Mg₂HgZnO₄ [Amm2, #38], (0 1 0) surface plane, thickness t = 15.9 Å; r²SCAN+rVV10; calculated smallest direct gap 0.819 eV